DFT results

According to vdW-DF2, the (11-20) facet of SrCuAs (P-6m2) (slab thickness = 10.4 Å) has a WF of 3.7 eV.
At the r²SCAN+D3(BJ)+SOC level, P incorporated on the Si sublattice (P_Si) (site 2 of 3) in VSiC₂ (P3m1) (on 1 of 12 sublattice sites) shows a near-Fermi-level density of states (DOS, window half-width ≈ 0.4 eV) of 0.351 states/eV per atom.